Computed values

MgZn2Cl6 (space group I212121) / HSE / computed energy gap: 5.77 eV